Simulation summary

## Al$_2$Cu (No. 123)
EAM (force field) results
energy relative to the Fm-3m structure: -14.44 meV/atom

## monoclinic Ba$_2$BiTaO$_6$
r2SCAN+D3(BJ)-ATM results
energy relative to the Fm-3m structure: -16.22 meV/atom

## Na$_2$S (disodium sulfide) (No. 62)
LDA results
energy relative to the Fm-3m structure: 24.78 meV/atom

## Ba$_2$ZrTiO$_6$ (No. 99)
AM05 results
remark: doubtful: it includes the strain energy of another functional's geometry
energy relative to the Fm-3m structure: -1.01 meV/atom